Computed values

In experiments on SrRuO3 (Pnma), the work function is 5.3 eV. The (100) surface of SrRuO3 [Cm] (ending in Ru over Sr) was studied in r²SCAN, where its E_vac − E_F equals 3.87 eV.
Within r²SCAN, the (0 0 1) surface of NbRhSi [Pnma, No. 62] (outermost layer Nb, subsurface Si) is found to have an E_vac − E_F of 4.03 eV.
The (0 0 1) surface of YRh4ZnIn2 [P4/mmm, No. 123] (outermost layer YIn, subsurface 2 Rh) was studied in r²SCAN, where its E_vac − E_F equals 3.35 eV.
The (1 3 1) surface of CaCuSn3 [Cmmm, No. 65] (outermost layer CuSn3, subsurface 2 Ca) was studied in r²SCAN, where its E_vac − E_F equals 3.98 eV.